[PBE] ScCu2GaO4 [P-3m1], +1.5% biaxial strain in the (0001) plane (remark: without LO-TO splitting): top optical phonon = 709 cm-1
[PBEsol] smithsonite (zinc carbonate) [R-3c, #167], at 10 GPa: lowest optical phonon at the zone centre (negative if imaginary) = 145.4 cm⁻¹, mean electronic relative permittivity = 3.536, long-wavelength refractive index (mean over directions) = 1.881, birefringence (extraordinary less ordinary index) = -0.259; vs experimental value: ZnCO3 (R-3c) at ambient pressure: refractive index 1.7; ZnCO3 (smithsonite, R-3c) at ambient pressure: size of the birefringence 0.23 (at 589 nm)
[r2SCAN] In3Li5O4 [P2, #3]: volume = 15.6 Å³/atom
[PBEsol] Nb3O8Zr [P2/m, #10]: density = 5.755 g/cm³, mean distance to the nearest neighbour = 2.023 Å, lattice constant a = 4.873 Å, lattice constant b = 3.022 Å, lattice constant c = 9.756 Å, β of the conventional cell = 90.52 °
[WC+SOC] InSn [P3m1]: density of states within about 0.2 eV of the Fermi level = 0.489 states/eV per atom, mean Fermi velocity = 9.455 10⁵ m/s
[revTPSS] B2 ruthenium aluminide [Pm-3m, #221], +2.4% biaxial strain in the (001) plane: lowest optical phonon at the zone centre (negative if imaginary) = 304.7 cm⁻¹
[PBE] Zn3P2O8 [C2/c], +2.4% uniaxial strain along [010]: mean electron mass = 0.44 m_e
[LDA] HfN4VZr2 [P4mm, #99]: density of states within about 0.2 eV of the Fermi level = 0.549 states/eV per atom, spin polarisation near the Fermi level = 32.84 %, largest spin moment on one atom = 1.247 μB
[PBE+rVV10L] K3CoF6 (potassium hexafluorocobaltate(III)) [Fm-3m, #225]: density of states within about 0.2 eV of the Fermi level = 0.754 states/eV per atom, spin polarisation near the Fermi level = -99.97 %, largest spin moment on one atom = 3.108 μB
[PBE] AlC2Hf [R-3m, #166]: density of states within about 0.2 eV of the Fermi level = 0.535 states/eV per atom, mean Fermi velocity = 4.535 10⁵ m/s
[PBEsol0] ordered SnS1.4Se0.6 [P3m1, #156], P3m1 order with 20% unlike pairs (remark: doubtful: it includes the strain energy of another functional's geometry): energy relative to the P3m1 order with 30% unlike pairs = 0.128 meV/atom
[MACE-MPA-0 (machine-learned potential)] Eu3In4Pd4 [I-43m, #217]: bulk modulus = 63 GPa